Calculated properties

compound; symmetry; system; functional; remark; result; lab value
Al₆P₃AsSb₂; P3m1, trigonal; in the Ga₆P₃AsSb₂ lattice; r²SCANh; -; theoretical Eg (direct) 1.496 eV; -
Na₂FeGeS₄; C2, monoclinic; parallel spins; DFT-PBEsol; -; "a-axis length 8.933 Å; unit-cell parameter b 8.958 Å; lattice constant c 6.316 Å; calculated density 2.813 g/cc; average nearest-neighbor distance 2.384 Å"; -
bismuth-IV; -; -; DFT-HSE06; -; theoretical bandgap energy 0.00 eV; Bi (phase not stated): band gap 0.8 eV (monolayer, planar honeycomb bonded to SiC(0001), topologically nontrivial gap)
zinc sulphide (ZnS); P6₃mc, hexagonal; +3% (0001) biaxial strain, out-of-plane dimension fixed; HSE06@PBE; -; theoretical Eg (direct) 2.913 eV; unstrained ZnS (β, F-43m): band gap 3.54 eV (300 K)
AgIn₃As₂S₂; P4̄m2, tetragonal; -; BEEF-vdW; -; "C44 22.67 GPa; Hill-averaged Poisson ratio 0.325; speed of sound (longitudinal, polycrystalline) 3.758 km/s; polycrystalline shear wave velocity 1.915 km/s; Debye temperature from elastic constants 210.2 K"; -
Zn₃InAlSe₆; R3, rhombohedral; +3% (0001) biaxial strain, out-of-plane dimension fixed; DFT-PBEsol; -; "photon energy at which the absorption coefficient reaches 10 μm⁻¹ 2.654 eV; optical reflectivity at a wavelength of 589 nm 26.27 %; real part of the complex refractive index at 589 nm 3.084; imaginary part of the refractive index at 589 nm 0.227; real part of the complex refractive index at 193 nm 1.911; imaginary part of the refractive index at 193 nm 2.223"; -
InGaAlN3; P-4m2; Pmm2 order with 40% unlike pairs; DFT-HSE06; doubtful: it includes the strain energy of another functional's geometry; ΔE relative to the Pmm2 ordered structure (60% unlike pairs) 3.315 meV per atom; -
TiWO₅; Pmc2₁, orthorhombic; uniaxial strain ∥ [100]: +1.5%, transverse dimensions constant; DFT-PBEsol; -; theoretical bandgap energy 0.69 eV; -
MoAg; R3̄m, rhombohedral; -; PBEsol+DMFT; -; "maximum long-time d-shell magnetic moment in the paramagnetic phase 0.166 Bohr magnetons; maximum instantaneous local moment of a d shell 1.820 Bohr magnetons; quasi-particle mass in units of the bare band mass 1.155"; -
Yb₆TaO₁₂; R3̄, rhombohedral; -; MACE-MPA-0 (machine-learned potential); doubtful: this method may have relaxed the cell to another structure than the given one; C44 29.09 GPa; -
RhPdIn2; Pm-3m; -; MACE-MPA-0 (machine-learned potential); -; volume 17.4 Å³/atom; -
barium metasilicate (BaSiO₃); R3̄m, rhombohedral; -; DFT-PBEsol; -; "C33 408.3 GPa; C44 73.01 GPa; Hill-averaged Poisson ratio 0.239; speed of sound (longitudinal, polycrystalline) 6.677 km/s; polycrystalline shear wave velocity 3.912 km/s; Debye temperature from elastic constants 569.3 K"; -